DFT results

A chromium interstitial defect in cubic diamond (C) (electrically neutral) was studied in GGA-PBEsol (remark: its small supercell probably lowers the symmetry; from a small supercell, whose images affect the defect strongly; rough, as a distortion around the defect is nearly unstable), where its stretching constant k(Cr–C) for the 8th nearest C among atoms neighboring Cr or its starting site equals 14.8 eV/Å², its stretching constant k(Cr–C) for the 9th nearest C among atoms neighboring Cr or its starting site equals 13.5 eV/Å² and its stretching constant k(Cr–C) for the 10th nearest C among atoms neighboring Cr or its starting site equals 14.2 eV/Å².